Calculated properties

| Formula | Space group | Functional | Fermi-level density of states [per eV per atom] |
|---|---|---|---|
| Zr5Fe4Pd | P4/mmm | r²SCAN | 0.78 |
| HfRuAl<sub>3</sub> | Pm-3m | r²SCAN | 0.38 |
| NiSi<sub>2</sub> | Cmce | r²SCAN | 0.31 |
| LaRuGa<sub>3</sub> | Pm-3m | r²SCAN | 0.49 |
| Zr<sub>6</sub>MoCo<sub>5</sub> | Cmmm | r²SCAN | 0.60 |
| Hf<sub>3</sub>Ru<sub>3</sub>GeSi<sub>2</sub> | P-62m | r²SCAN | 0.38 |
| IrPd<sub>5</sub>Zn<sub>6</sub> | Cmmm | r²SCAN | 0.28 |
| CaAu<sub>10</sub>Al<sub>2</sub> | Fmmm | r²SCAN | 0.28 |
| In<sub>5</sub>SnBi | P4/mmm | r²SCAN | 0.47 |
| Sc<sub>3</sub>PSe<sub>2</sub> | Immm | r²SCAN | 0.43 |
| Sr<sub>2</sub>Pd<sub>4</sub>GeAs<sub>3</sub> | P-4m2 | r²SCAN | 0.55 |
| Sr<sub>3</sub>Ag<sub>2</sub>In<sub>4</sub> | C2/m | r²SCAN | 0.45 |
| Ca2PtZn6 | P-3m1 | r²SCAN | 0.37 |
| Fe<sub>12</sub>CoGe<sub>3</sub> | Pm-3m | r²SCAN | 0.68 |
| In<sub>3</sub>SbS<sub>2</sub> | Pmn2<sub>1</sub> | r2SCAN+rVV10 | 0.31 |
| SrNi<sub>2</sub>Sb<sub>2</sub> | P4/nmm | r²SCAN | 0.60 |
| V<sub>4</sub>CTe<sub>5</sub> | C2/m | r2SCAN+rVV10 | 0.40 |
| Ba2AgZn2Al | Ibam | r²SCAN | 0.59 |
| V<sub>6</sub>RhAl | Pm-3 | r²SCAN | 0.92 |
| Zr<sub>6</sub>NiAl<sub>2</sub> | P-62m | r²SCAN | 1.10 |
| MnPd8Te2 | C2/m | r²SCAN | 0.39 |
| Ba<sub>2</sub>MnSnTe<sub>5</sub> | Cmc2<sub>1</sub> | r2SCAN+rVV10 | 0.075 |
| Cu7Ti10S20 | Cm | r²SCAN | 0.44 |
| Sc<sub>3</sub>Mn<sub>2</sub>Ga<sub>6</sub> | Pnma | r²SCAN | 0.44 |
| Sc<sub>4</sub>MgRu<sub>5</sub> | P4/mmm | r²SCAN | 0.91 |
| V<sub>4</sub>Ru<sub>5</sub>Zn | P4/mmm | r²SCAN | 0.73 |
| Ba<sub>9</sub>In<sub>4</sub>N | I4/m | r²SCAN | 0.77 |
| TiTa<sub>2</sub>Se<sub>2</sub>S<sub>4</sub> | P3m1 | r2SCAN+rVV10 | 0.34 |
| HfNbV4 | F-43m | r²SCAN | 1.47 |
| Y<sub>6</sub>Pd<sub>2</sub>N | P2<sub>1</sub>/c | r²SCAN | 0.94 |
| Ca<sub>2</sub>Rh<sub>5</sub>Si<sub>4</sub> | Fmmm | r²SCAN | 0.44 |
| Ti<sub>3</sub>Ir<sub>2</sub>Zn<sub>3</sub> | P-62m | r²SCAN | 0.56 |